Simulation summary

Crystal  Symmetry  System  Theory  Remark  Surface energy per unit area [J/m2]
(100) tetragonal Sc3C4 surface  P4/mcc, tetragonal  -  DFT (r2SCAN)  -  1.5
V5MoN6  P-62m  (21-31) surface  DFT (r2SCAN)  -  3.3
(11-20) hexagonal Co3Be4B2 surface  P-62m, hexagonal  spin polarization neglected  DFT (r2SCAN)  -  2.4
CoNi3H8  Pm-3m  (110) surface, no spin  DFT-PBEsol  -  1.1
(10-12) trigonal LiGaGe2Si5As2 surface  P31m, trigonal  -  r²SCAN+rVV10  may be polar  1.3
(02-21) rhombohedral Y6SbS6 surface  R-3, rhombohedral  -  DFT (r2SCAN)  -  0.7
Ta3O6N  Cm  (001) surface  DFT (r2SCAN)  -  0.8
(111) tetragonal zinc tin arsenide surface  P-42c, tetragonal  -  r²SCAN+rVV10  may be polar  0.9
(110) triclinic ordered BaLaGa4.5Al1.5ThN9 surface  P1, triclinic  -  DFT-PBEsol  -  1.1
(20-21) trigonal CaPb5 surface  P-3m1, trigonal  -  DFT (r2SCAN)  -  0.4
(110) orthorhombic ordered Mg0.25Cd0.75Sb2 surface  C222, orthorhombic  -  r²SCAN+rVV10  -  0.6
(-112) triclinic ordered Hf0.75Ti0.25O2 surface  P-1, triclinic  -  DFT (r2SCAN)  -  1.1
(011) monoclinic Ca2OBr2 surface  P2_1/c, monoclinic  -  DFT (r2SCAN)  -  0.3
(001) monoclinic Cs2HgSiTe4 surface  C2/c, monoclinic  -  r²SCAN+rVV10  -  0.2
(203) tetragonal Ta7Mo2Ga3 surface  P4_2/mmc, tetragonal  -  DFT (r2SCAN)  -  2.4
monoclinic K5CuO2(O2)  Cc, monoclinic  (311) facet  r²SCAN+U  may be polar  0.4